MgHf2C (magnesium hafnium carbide) (space group R3m), (11-20) surface, 4.9 Å thick layer; DFT (r2SCAN); mean distance to the nearest neighbour: 2.387 Å; distance between the film's outermost nuclei: 3.143 Å; shortest distance between two atoms: 2.122 Å
intermetallic Ag7Zn2Ga2(010) slab (space group Imm2), 5.9 Å thick layer; DFT (r2SCAN); mean distance to the nearest neighbour: 2.657 Å; distance between the film's outermost nuclei: 4.411 Å; shortest distance between two atoms: 2.604 Å
ordered Ta0.5Nb0.5Mo(110) slab (space group P4/mmm), 6.8 Å thick layer; DFT (r2SCAN); mean distance to the nearest neighbour: 2.748 Å; distance between the film's outermost nuclei: 4.494 Å; shortest distance between two atoms: 2.734 Å
BaCaAs2 (space group P-6m2), (11-20) surface, 11.8 Å film; DFT (r2SCAN); mean distance to the nearest neighbour: 2.820 Å; distance between the film's outermost nuclei: 9.630 Å; shortest distance between two atoms: 2.528 Å
TaSnPtS6 (tantalum tin platinum sulfide) (space group Cm), 2D sheet, number of layers: 1; r2SCAN+rVV10; mean distance to the nearest neighbour: 2.425 Å; height between the outermost atoms: 2.862 Å; lattice constant a: 3.527 Å; lattice constant b: 18.82 Å
FeCr2Se4 (iron chromium selenide) (space group C2/m), (110) surface, 10.2 Å thick layer; DFT-PBEsol; mean distance to the nearest neighbour: 2.383 Å; distance between the film's outermost nuclei: 9.249 Å; shortest distance between two atoms: 2.343 Å
intermetallic Fe5Ir(010) slab (space group Cmmm), 4.3 Å thick layer; DFT (r2SCAN); mean distance to the nearest neighbour: 2.509 Å; distance between the film's outermost nuclei: 2.884 Å; shortest distance between two atoms: 2.509 Å
BaInGe (barium indium germanide) (space group P3m1), (11-20) surface, 9.1 Å thick layer; DFT (r2SCAN); mean distance to the nearest neighbour: 2.962 Å; distance between the film's outermost nuclei: 7.391 Å; shortest distance between two atoms: 2.625 Å
La3Pt2Si4 (lanthanum platinum silicide) (space group C2/m), (001) surface, 8.3 Å thick layer; DFT (r2SCAN); mean distance to the nearest neighbour: 2.636 Å; distance between the film's outermost nuclei: 6.191 Å; shortest distance between two atoms: 2.367 Å
intermetallic MgSc2Fe(110) slab (space group P4/mmm), 11.0 Å thick layer; DFT (r2SCAN); mean distance to the nearest neighbour: 2.725 Å; distance between the film's outermost nuclei: 8.960 Å; shortest distance between two atoms: 2.484 Å
intermetallic SrAu2Sn2(100) slab (space group P4/nmm), 4.6 Å thick layer; DFT (r2SCAN); mean distance to the nearest neighbour: 2.817 Å; distance between the film's outermost nuclei: 3.031 Å; shortest distance between two atoms: 2.706 Å
RbAuS2 (rubidium gold sulfide) (space group P4/mbm), (100) surface, 15.3 Å thick layer; hybrid DFT (HSE06); mean distance to the nearest neighbour: 2.633 Å; distance between the film's outermost nuclei: 13.97 Å; shortest distance between two atoms: 2.352 Å
Mg2Cd3STe4(11-20) slab (space group R3m), 4.5 Å thick layer; hybrid DFT (HSE06); mean distance to the nearest neighbour: 2.642 Å; distance between the film's outermost nuclei: 2.956 Å; shortest distance between two atoms: 2.364 Å
ordered Hf0.5Zr0.5O2(010) slab (space group Pc), 5.0 Å thick layer; DFT-PBEsol; mean distance to the nearest neighbour: 1.999 Å; distance between the film's outermost nuclei: 4.186 Å; shortest distance between two atoms: 1.950 Å
FrAt (space group Pm-3m), (110) surface, 6.6 Å film; hybrid DFT (HSE06); mean distance to the nearest neighbour: 4.059 Å; distance between the film's outermost nuclei: 3.378 Å; shortest distance between two atoms: 4.059 Å
intermetallic Sr2In2Al(001) slab (space group C2/m), 10.5 Å thick layer; DFT (r2SCAN); mean distance to the nearest neighbour: 3.074 Å; distance between the film's outermost nuclei: 8.474 Å; shortest distance between two atoms: 2.822 Å
intermetallic CaTaIr(100) slab (space group P4/nmm), 8.9 Å thick layer; DFT (r2SCAN); mean distance to the nearest neighbour: 2.715 Å; distance between the film's outermost nuclei: 6.648 Å; shortest distance between two atoms: 2.425 Å
Ti3Ga2N (space group P4132), (001) surface, 10.2 Å film; DFT (r2SCAN); mean distance to the nearest neighbour: 2.198 Å; distance between the film's outermost nuclei: 9.501 Å; shortest distance between two atoms: 1.868 Å
Pb6Se5 (lead selenide) (space group C2/m), (010) surface, 12.6 Å thick layer; DFT (r2SCAN); mean distance to the nearest neighbour: 2.884 Å; distance between the film's outermost nuclei: 10.84 Å; shortest distance between two atoms: 2.860 Å
Hf2IrSi2 (hafnium iridium silicide) (space group P4/mbm), (100) surface, 9.3 Å thick layer; DFT (r2SCAN); mean distance to the nearest neighbour: 2.550 Å; distance between the film's outermost nuclei: 8.293 Å; shortest distance between two atoms: 2.381 Å
intermetallic Ir2Rh(0001) slab (space group P-3m1), 13.2 Å thick layer; DFT (r2SCAN); mean distance to the nearest neighbour: 2.676 Å; distance between the film's outermost nuclei: 10.93 Å; shortest distance between two atoms: 2.662 Å
Co3Ni8 (space group C2/m), (100) surface, 7.5 Å film; DFT-PBEsol; mean distance to the nearest neighbour: 2.382 Å; distance between the film's outermost nuclei: 6.930 Å; shortest distance between two atoms: 2.344 Å
CaTl2I4 (calcium thallium iodide) (space group C2/m), (100) surface, 19.6 Å thick layer; DFT-PBEsol; mean distance to the nearest neighbour: 3.151 Å; distance between the film's outermost nuclei: 16.88 Å; shortest distance between two atoms: 3.022 Å
FeTaTe3 (iron tantalum telluride) (space group P2_1/m), 2D sheet, number of layers: 1; rev-vdW-DF2; mean distance to the nearest neighbour: 2.669 Å; height between the outermost atoms: 4.633 Å; lattice constant a: 3.430 Å; lattice constant b: 10.28 Å